Computed values

Q: What does BLYP give for rhombohedral NaScSTe (space group #160)?
A: The electron effective mass is 0.80 electron masses.

Task: estimate the PBE result for monoclinic WTeS (space group #12) (remark: doubtful).
Answer: electron effective mass 0.50 electron masses

Task: estimate the TPSS result for orthorhombic SnGeSi$_{2}$O$_{8}$ (space group #44).
Answer: electron effective mass 0.31 electron masses

Q: What does PBE+D3(BJ) give for a sheet of monoclinic In$_{3}$Ga$_{3}$Se$_{4}$Te$_{2}$ (space group #8) (2 layers)?
A: The electron effective mass is 0.15 electron masses.

Q: What does PBE give for orthorhombic KMg$_{2}$Zn$_{2}$AsO$_{3}$ (space group #38)?
A: The electron effective mass is 0.07 electron masses.

Q: What does PBE give for orthorhombic BaSrZr$_{2}$O$_{6}$ (space group #38)?
A: The electron effective mass is 0.56 electron masses.

Task: estimate the PBEsol result for Ca2HfGeO6 (space group Fm-3m).
Answer: electron effective mass 0.37 electron masses

Task: estimate the PBE result for monoclinic Sn$_{5}$GeN$_{8}$ (space group #6).
Answer: electron effective mass 0.12 electron masses

Task: estimate the LDA result for monoclinic ZrTiCl$_{8}$ (space group #3).
Answer: electron effective mass 4.18 electron masses

Task: estimate the mBJ result for monoclinic K$_{6}$BiSbS$_{8}$ (space group #8).
Answer: electron effective mass 2.01 electron masses

Q: What does PBEsol give for trigonal Sc$_{6}$GaB$_{2}$Al$_{3}$N$_{12}$ (space group #157)?
A: The electron effective mass is 0.45 electron masses.

Q: What does PBE+D3(BJ) give for a sheet of monoclinic yttrium chloride (YCl$_{3}$) (space group #12) (1 layer)?
A: The electron effective mass is 1.69 electron masses.

Q: What does PBEsol give for trigonal Cd$_{3}$Mg$_{2}$ZnTe$_{6}$ (space group #157)?
A: The electron effective mass is 0.10 electron masses.

Task: estimate the LDA result for Ba2ZrPbO6 (space group I4/m).
Answer: electron effective mass 0.37 electron masses

Task: estimate the PBE result for rhombohedral BePdF$_{6}$ (space group #148) (remark: doubtful).
Answer: electron effective mass 3.52 electron masses

Task: estimate the PBEsol result for Cs2LiGaH6 (space group P-3m1).
Answer: electron effective mass 0.40 electron masses

Task: estimate the PBE result for a sheet of monoclinic Hf$_{3}$ZrS$_{4}$Se$_{4}$ (space group #6) (2 layers).
Answer: electron effective mass 0.36 electron masses

Task: estimate the PBE+D3(BJ) result for a sheet of monoclinic SnPtS$_{4}$ (space group #12) (1 layer).
Answer: electron effective mass 0.53 electron masses

Q: What does PBEsol give for Pb5Se4Te (space group C2/m) (remark: doubtful: the gap is so narrow that the bands may be inverted)?
A: The electron effective mass is 0.10 electron masses.

Q: What does PBE give for monoclinic BaSeS (space group #9)?
A: The electron effective mass is 0.32 electron masses.

Q: What does PBE give for HfSnSi2O8 (space group Cm)?
A: The electron effective mass is 0.49 electron masses.

Task: estimate the PBE+D3(BJ) result for a sheet of 3R-molybdenum diselenide (2 layers).
Answer: electron effective mass 0.68 electron masses

Q: What does r2SCAN+D3(BJ) give for a sheet of tetragonal germanium disulfide (GeS$_{2}$) (space group #137) (4 layers)?
A: The electron effective mass is 0.24 electron masses.

Task: estimate the PBEsol result for Li3PS2Se2 (space group Fmm2) (remark: doubtful).
Answer: electron effective mass 1.07 electron masses